r²SCAN predicts that Ce2Rh2Ga (space group C2/c) has a formation energy from the elements of -0.83 eV/atom.